Computed values

H/O/TiN(111) with a full O layer on the next-layer N sites and an H:O ratio of 1:3, H sitting on O, reaction O-H* + Hf(NO3)4 → O-Hf(NO3)3* + HNO3, lateral cell area: 0.93 nm²; RPBE//r²SCAN+rVV10 (remark: r2SCAN+rVV10 missed its lab check on barriers; a lower path may exist; includes a rearrangement of the surface); E$_{TS}$ − E$_{IS}$, with the adsorbed state as initial state (IS) 2.17 eV
Si(001)-2x1:H containing one C atom in the subsurface position right below the reaction site, reaction BH3(g) + H* → BH2* + H2(g) (exchange with a surface group; the two bonds swap partners) at a surface Si atom, 2.36 nm² slab cell; ωB97M-V//r²SCAN+rVV10 (remark: not checked against measurements; a barrierless path may exist; a higher saddle may lie on the way; the saddle covers only a later part of the step; the saddle may be that of another motion); activation energy from the start of the reaction path 0.31 eV; saddle-point energy relative to the separated reactants 0.01 eV; reverse activation energy from the adsorbed products 0.12 eV
hydroxylated monoclinic ZrO2(001), with 7.5 bridging OH per nm², reaction O-H* + AlMe2(OiPr) → O-AlMe(OiPr)* + CH4 (first ligand exchange), 1.07 nm² cell; ωB97M-V//r²SCAN+rVV10 (remark: r2SCAN+rVV10 missed its lab check on barriers); surface reaction barrier from the adsorbed reactant, E$_{act}$ 0.91 eV; saddle-point energy relative to the separated reactants -1.89 eV; reverse activation energy from the adsorbed products 1.00 eV
otherwise hydrogen-terminated Ge(110) surface, reaction GeH3CH3(g) → GeH2CH3* + H* (dissociative adsorption) at two bonded surface atoms (bare Ge and bare Ge), 1.36 nm² slab cell; RPBE//r²SCAN+rVV10 (remark: r2SCAN+rVV10 missed its lab check on barriers); surface reaction barrier from the adsorbed reactant, E$_{act}$ 0.82 eV; saddle-point energy relative to the separated reactants 0.99 eV; ΔE‡_rev 1.77 eV; max(E$_j$ − E$_i$) over all states i and later states j of the reaction path 0.99 eV
α-cristobalite SiO$_2$(101) with 4.9 Q3 silanols (single Si-OH) per nm², reaction O-SiMe2(NMe2)* + H2O2 → O-SiMe2(OOH)* + HNMe2 (co-reactant's ligand exchange; following O-H* + SiMe2(NMe2)2 → O-SiMe2(NMe2)* + HNMe2; the grafted Si is bonded to one O of the surface), 1.63 nm² slab cell; r²SCAN+rVV10 (remark: this method missed its lab check on barriers; a higher saddle may lie on the way; a lower path may exist); surface reaction barrier from the adsorbed reactant, E$_{act}$ 0.82 eV; saddle-point energy relative to the separated reactants 0.05 eV; reverse activation energy from the adsorbed products 1.43 eV; overall energy barrier including desorption (largest rise from any state to a later one) 1.02 eV
Si(100) 2×1 with both atoms of every dimer bearing one H, etch step (*Si)2(*SiH)SiH + H2(g) → (*Si)2SiH2 + *SiH2 (H2 breaking the Si-Si dimer bond), lateral cell area of 1.18 nm²; RPBE//r²SCAN+rVV10 (remark: r2SCAN+rVV10 missed its lab check on barriers); forward activation barrier starting from the adsorbed reactant 2.59 eV; transition-state energy vs. reactants at infinite separation 2.63 eV; activation barrier in the reverse direction 2.54 eV; largest cumulative energy rise between any state and a later one on the reaction pathway 2.63 eV
clean Ge(001)-2×1, reaction Al (adatom) + Ge (top layer) → Al (top layer) + Ge (adatom) (an adatom's exchange into the top layer), 2.56 nm² cell; HSE06-D3(BJ)//r²SCAN+rVV10 (remark: not checked against measurements); forward reaction barrier, E$_a$,fwd 0.62 eV; ΔE‡_rev 0.59 eV
pristine C54-TiSi$_2$(001), reaction AcOH → OAc* + H* (by O-H scission, with further changes of bonds; AcOH = acetic acid), lateral cell area: 1.57 nm²; RPBE//r²SCAN+rVV10 (remark: r2SCAN+rVV10 missed its lab check on barriers; includes a rearrangement of the surface; its electronic state is in doubt; other bonds change too; the slab has a lower form); E$_{TS}$ − E$_{IS}$, with the adsorbed state as initial state (IS) 0.88 eV